Computed values

Q: What does r2SCAN-D4//ωB97X-D3(BJ) give for the dissociative (e,2e) ionization of gas-phase P(NH2) to NH2⁺ and neutral P (remark: not checked against measurements; a ground state's spin is unsure)?
A: The thermodynamic threshold (T = 0 K) is 14.19 eV.

Q: What does r2SCAN molecular dynamics give for a primary Si recoil in silicon [#227] (individual trajectory, 144-atom cell, T = 0 K, struck atom bound to 4 Si atoms and given 11.9 eV of kinetic energy, directed about 3° from [311] and 32° from the direction of a bonding partner, Si atom 2.0 Å forward along the recoil axis at a lateral offset of 1.2 Å)?
A: The PKA displacement magnitude Δr(t = 3.76 fs) is 0.34 Å, the PKA displacement magnitude Δr(t = 5.05 fs) is 0.45 Å, the PKA displacement magnitude Δr(t = 7.79 fs) is 0.67 Å, the PKA displacement magnitude Δr(t = 10.92 fs) is 0.88 Å, the PKA displacement magnitude Δr(t = 16.87 fs) is 1.18 Å and the PKA displacement magnitude Δr(t = 25.93 fs) is 1.51 Å.

Q: What does r2SCAN+rVV10 give for Rh5 on θ-TaN(0001) terminated by a full NH layer in place of the next N (no reaction with the surface) (remark: this method missed its lab check; a lower flat form between the capping groups may have been missed; the program warned about an electronic state; the slab's magnetism may be an artefact; an idealized termination)?
A: The energy of the heaped or upright form less the flat-lying form is -2.54 eV.

Q: What does ωB97M-V//ωB97X-D3(BJ) give for the gas-phase dissociation RuCpEt⁺ → RuCp⁺ + C2H5 (remark: not checked against measurements)?
A: The reaction energy for dissociation at 0 K is 2.27 eV.

Q: What does hybrid DFT (HSE06) give for CH on Te's site in free-standing monolayer GaTe?
A: The charge state with the lowest formation energy at midgap E_F is -1 e, the upper limit of the stable charge-state range is 0.00 e and the minimum stable charge state is -1 e.

Q: What does RPBE give for a Si dangling bond (backed by two Si and one Ge, a centre of the Pb family) near the interface of SiO2 on Si0.75Ge0.25(001) strained to Si (0.9 Å into the Si0.75Ge0.25 from interface 1, total charge 0, reaction: Si-Cl + H2O → Si-OH + HCl) (remark: one path at one site in one model; not checked against measurements)?
A: The relative energy of the initial configuration (zero: neutral passivated defect alone + gaseous H2O) is 0.84 eV, the E_TS − [E(neutral passivated site) + E(H2O, gas)] is 1.47 eV and the final-state energy relative to the isolated neutral passivated site and gas-phase H2O is 1.35 eV.

Q: What does PBE0-D3(BJ)//ωB97X-D3(BJ) give for gaseous FCN (name: cyanogen fluoride) (remark: not checked against measurements)?
A: The anion VDE is 2.59 eV.

Task: estimate the hybrid DFT (HSE06) result for an added C atom (bonded to 1 H at 1.10 Å, 2 O at 1.39 to 1.42 Å and 1 Ga at 2.04 Å; 0.9 Å into the amorphous InGa3Zn2O8 from the interface) at C on O's site with added H (charge +3; 0.7 Å into the amorphous InGa3Zn2O8 from the interface) in a stack of amorphous HfO2 on an amorphous InGa3Zn2O8 substrate (remark: one small model of the interface; includes a wider rearrangement of the stack; atoms move off their sites; a lower structure may be missing).
Answer: carbon partial atomic charge (IAO scheme, ground state) 0.00 e